Simulation summary

[rev-vdW-DF2] F absorbed interstitially below the stepped Mo(321) surface, the most weakly bound atom of an adsorbed layer of 5.4 F atoms/nm² (3 per cell), with the others left on the surface, most stable site up to 2.15 Å deep: maximum host displacement Δr_max due to all F atoms in the cell = 0.59 Å, host-lattice strain energy per cell due to all F atoms = 2.43 eV
[rev-vdW-DF2] subsurface S interstitial at the Al-terminated RuAl(100) surface, 1.4 S atoms/nm², most stable site 2.15 to 4.3 Å deep: max. host atom displacement = 0.76 Å, E_strain(host) = 3.56 eV
[rev-vdW-DF2] the transition state for diffusion of S into the Ir(111) surface, 1.7 S atoms/nm², between its most stable site on the surface and that up to 2.15 Å deep: max. host atom displacement = 1.31 Å, E_strain(host) = 4.70 eV
[rev-vdW-DF2] atomic O on the Si-terminated tetragonal WSi2(112) surface, the most weakly bound atom of an adsorbed layer of 9.7 O atoms/nm² (8 per cell), with the others left on the surface, most stable site (remark: the layer reconstructs the surface, and other reconstructions may be lower): maximum host displacement Δr_max due to all O atoms in the cell = 1.50 Å, host-lattice strain energy per cell due to all O atoms = 5.63 eV
[rev-vdW-DF2] transition state for diffusion of B into the Al-terminated θ-CuAl2(001) surface, 1.4 B atoms/nm², between its most stable site on the surface and that up to 2.15 Å deep: max. host atom displacement = 0.69 Å, E_strain(host) = 0.53 eV
[rev-vdW-DF2] transition state of fluorine in-diffusion at the (111) surface of rhodium, 1.8 F atoms/nm², between its most stable site on the surface and that 2.15 to 4.3 Å deep (remark: the saddle leads to a state with a displaced host atom): max. host atom displacement = 0.94 Å, E_strain(host) = 3.90 eV
[rev-vdW-DF2] atomic F on the Ni/Si-terminated NiSi(111) surface, axes b < a < c, the most weakly bound atom of an adsorbed layer of 5.2 F atoms/nm² (4 per cell), with the others left on the surface, most stable site: maximum host displacement Δr_max due to all F atoms in the cell = 0.30 Å, host-lattice strain energy per cell due to all F atoms = 0.56 eV
[rev-vdW-DF2] transition state of nitrogen in-diffusion at the (0001) surface of ruthenium, 1.7 N atoms/nm², between its most stable site on the surface and that up to 2.15 Å deep: max. host atom displacement = 0.89 Å, E_strain(host) = 2.16 eV
[rev-vdW-DF2] subsurface interstitial O under the Si-terminated IrSi(011) surface, axes b < a < c, the most weakly bound atom of an adsorbed layer of 5.1 O atoms/nm² (4 per cell), with the others left on the surface, most stable site 2.15 to 4.3 Å deep (remark: the layer reconstructs the surface, and other reconstructions may be lower; a whole plane shifted sideways, so it may depend on the slab's size; metastable, as a structure with another adatom moved lies lower): maximum host displacement Δr_max due to all O atoms in the cell = 1.65 Å, host-lattice strain energy per cell due to all O atoms = 4.69 eV
[rev-vdW-DF2] subsurface interstitial P under the Al/Sc-terminated Al3Sc(111) surface, 1.1 P atoms/nm², most stable site 2.15 to 4.3 Å deep (remark: a host atom moved far off its site; metastable, as a structure with a displaced host atom lies over 1 eV lower): max. host atom displacement = 1.21 Å, E_strain(host) = 2.42 eV